First-principles data

Calculations on ordered Al1.25Ga0.75NP (#1) with DFT (r2SCAN) yield a mean electron effective mass of 0.43 m_e.